DFT results

Q: What does GGA-PBEsol give for monoclinic Zn₂Li₂AsP (Cm, no. 8)?
A: The bulk modulus is 67 GPa.

Task: estimate the HSE06 hybrid DFT result for monoclinic Al₂Ga₄SbAs₅ (C2, no. 5) (remark: doubtful: the cell and its end members may not have kept one structure).
Answer: energy of mixing from Ga2AlSb3 and Ga2AlAs3 in the F222 structure 12.51 meV/atom

Q: What does r2SCAN meta-GGA give for tetragonal Zn₄Hg₃Se₇ (I-4m2, no. 119)?
A: The formation energy is -0.6 eV/atom.

Task: estimate the r2SCAN meta-GGA result for rhombohedral SnNa₂TeO₆ (R3, no. 146) (uniaxial strain ∥ [0001]: +2%, transverse dimensions constant) (remark: without LO-TO splitting).
Answer: highest zone-center phonon 672 cm-1

Task: estimate the r²SCAN+rVV10 result for cubic Cu₄NiTa (F-43m, no. 216) (lattice fixed to that of TaPtCu₄).
Answer: density of states within about 0.2 eV of the Fermi level 0.615 states/eV per atom

Task: estimate the GGA-PBEsol result for trigonal Zn₅MgTe₆ (P3m1, no. 156) ((10-10) biaxial strain, ε = +0.8%).
Answer: lowest optical phonon at the zone centre (negative if imaginary) 22.58 cm⁻¹

Q: What does SevenNet-0 (machine-learned potential) give for YAgSeS (P3m1) (remark: without LO-TO splitting)?
A: The highest zone-center phonon is 295 cm-1.

Q: What does RPA@r²SCAN give for α-Zr₂N₂S?
A: The formation energy is -1.9 eV/atom.

Task: estimate the PET-OMat-S+D3(BJ) (machine-learned potential) result for cubic RhNaRb₂F₆ (Fm-3m, no. 225).
Answer: lowest optical phonon at the zone centre (negative if imaginary) 69.19 cm⁻¹

Q: What does MEAM (force field) give for L11 CuPt (R-3m, no. 166) (under 6 GPa)?
A: The lowest optical phonon at the zone centre (negative if imaginary) is 105.0 cm⁻¹.

Q: What does BEEF-vdW give for tetragonal Cu₂Nb (I4/mmm, no. 139)?
A: The volume is 14 Å³/atom.

Task: estimate the WC result for orthorhombic PdNb₂Si₂ (Immm, no. 71).
Answer: volume 15 Å³/atom

Q: What does WC give for orthorhombic Ir₅Re (Cmmm, no. 65)?
A: The density of states within about 0.2 eV of the Fermi level is 0.781 states/eV per atom.

Task: estimate the GGA-PBEsol result for BaCaO4 (Cmmm).
Answer: mean electronic relative permittivity 3.631 and long-wavelength refractive index (mean over directions) 1.906

Q: What does r²SCAN+D3(BJ) give for trigonal ZrHf₄S₉Te (P3m1, no. 156)?
A: The volume is 23 Å³/atom.

Q: What does GGA-PBEsol give for CaRuO4F (C2/m) (remark: without LO-TO splitting)?
A: The highest zone-center phonon is 924 cm-1.

Q: What does r2SCAN meta-GGA give for HfWPt4 (Pmmm)?
A: The volume is 16 Å³/atom.

Q: What does r2SCAN meta-GGA give for Ga6NP4As (P3m1) (remark: without LO-TO splitting)?
A: The highest zone-center phonon is 587 cm-1.

Q: What does r²SCAN+D3(BJ) give for monoclinic WTaSe₃S (Pm, no. 6) ((001) biaxial strain, ε = +0.75%)?
A: The volume is 21 Å³/atom.

Task: estimate the HSE06 hybrid DFT result for tetragonal AgNb₅ (P4/mmm, no. 123).
Answer: lowest optical phonon at the zone centre (negative if imaginary) 49.17 cm⁻¹

Q: What does HISS give for cubic AlNiAs (F-43m, no. 216)?
A: The density of states within about 0.2 eV of the Fermi level is 0.142 states/eV per atom.

Q: What does rev-vdW-DF2 give for SrAuSi (I-4m2)?
A: The density of states within about 0.2 eV of the Fermi level is 0.536 states/eV per atom.

Task: estimate the rVV10 result for Sn3GeSe4 (Pm) (remark: without LO-TO splitting).
Answer: highest zone-center phonon 191 cm-1

Q: What does GGA-PBEsol give for rhombohedral Sn₂NiCo₂ (R3m, no. 160) (remark: without LO-TO splitting)?
A: The highest zone-center phonon is 237 cm-1.